Simulation summary

With TASK, we obtain for near-interfacial H_i defect in an a-HfO$_{2}$/a-Al$_{2}$O$_{3}$ stack (5.8 Å into the amorphous HfO2 from interface 1, bonded to 1 O at charge +1, bonded to 3 Hf at charge -1) (remark: one site in one model; a metastable level in HSE06; the H stays a proton, with its electrons on the stack's own atoms; its depth differs with its charge; the same calculation in HSE06 missed its lab check) a Fermi level above the amorphous HfO$_{2}$ VBM at which charge states 0 and -1 have equal formation energy of 2.54 eV. Calculations on Nb_5 cluster on bare TaN(100) with a distorted cubic structure of the substrate (lowest form found, unreacted with the surface) with PBEsol (remark: the same calculation in r2SCAN+rVV10 missed its lab check; rests on an intact structure that is metastable against reacting with the surface; the program warned about an electronic state; a soft, vacancy-free slab, unlike the real crystal) yield a per-atom atomisation energy of the adsorbed cluster into gas-phase atoms, leaving the clean slab of 6.56 eV. Calculations on the surface reaction CHNH* → HCN* + H* over η2-CuAl(001) (Al/Cu termination, b < c < a setting) with harmonic transition-state theory on optB88-vdW//rev-vdW-DF2 (remark: the same calculation in rev-vdW-DF2 missed its lab check on barriers) yield a lg(k$_{fwd}$/s⁻¹) at 200 °C of -2.8, a lg(k$_{fwd}$/s⁻¹) at 300 °C of 0.0, a lg(k$_{fwd}$/s⁻¹) at 400 °C of 2.0 and a common logarithm of the rate constant of the back reaction in s⁻¹ per site, at 300 °C and unit coverages of 3.2. Calculations on Ti interstitial migration in cubic CaF$_{2}$ in Fm-3m (path: the lowest for long-range travel, charge +2) with HSE06 (remark: the supercell may bias an open shell's anisotropy; not checked against measurements) yield a lowest eigenvalue of the saddle-point elastic dipole tensor relative to the orientation-averaged ground state (positive for lattice expansion) of 0.8 eV, an intermediate principal component of the activation elastic dipole, saddle point minus orientation-averaged ground state (positive if it expands the crystal) of 6.8 eV and a largest eigenvalue of ΔP$_{ij}$ = P$_{ij}$(saddle) − ⟨P$_{ij}$(ground state)⟩ averaged over orientations (positive for lattice expansion) of 14.8 eV. Calculations on a C atom (bonded to 3 H and N; C-N 1.45 Å; one of 6 alike) of intact adsorbed Sn(NMe2)4 on silicon (100) surface in the 2×1 reconstruction with one fluorine atom bonded to each dimer atom (coverage 0.85 per nm²) with PBEsol ΔSCF on r2SCAN+rVV10 geometries (remark: not checked against measurements; at best metastable, as a reacted form is lower) yield a C 1s core-level shift relative to C bonded to 3 H and N in gas-phase Sn(NMe2)4 of 0.88 eV. With r2SCAN with semicore states, we obtain for an O atom (bonded to 3 Ga at 1.89 to 1.97 Å) in amorphous-phase Ga$_{2}$O$_{3}$ (defect-free, quenched sample 7) (remark: such values missed their lab check; a learned potential made the glass) a ¹⁷O quadrupolar coupling constant C_Q of -5.94 MHz. With LAK on r2SCAN geometries, we obtain for an O atom (bonded to 1 In, 1 Ga and 1 Zn; 3.61 Å from the defect) at an O vacancy holding two H (charge 0; as two H on metals; the missing O was bonded to 2 In and 1 Ga; nearest metals In at 1.8 Å, Ga at 2.0 Å, In at 2.9 Å, Zn at 3.1 Å and In at 3.3 Å) in amorphous multicomponent oxide with In, Ga and Zn cations in a mole ratio of 3:1:1 (remark: such values missed their lab check; a learned potential made the glass; includes a lasting rearrangement of the glass) a ¹⁷O quadrupolar coupling constant C_Q of 4.89 MHz. With r2SCAN+rVV10, we obtain for the band of the bend of SiH bonded to three Ir (the lower in wavenumber of 2 such; one mode per cell) at the reacting site after the step SiH2Cl* → SiH2* + Cl* (earlier: SiH2Cl2 dissociates at its bond to Cl) on clean (111) surface of iridium (1.0 nm² cell) (remark: such values missed their lab check in r2SCAN+rVV10; one H had left the Si atom beforehand, which the equation doesn't show; the product may have lower forms) a band position (harmonic approximation) of 527 cm⁻¹ and a harmonic wavenumber with deuterium substituted for hydrogen of 383 cm⁻¹.